We ran LDA (VWN) on TiNbCN (I-4m2) and found that its density of electronic states g(E) within roughly 0.4 eV on either side of the Fermi level is 0.343 states/eV per atom.
When AgCuIn4 (I422) is calculated with PBEsol, the density of electronic states g(E) within roughly 0.4 eV on either side of the Fermi level is 0.348 states/eV per atom.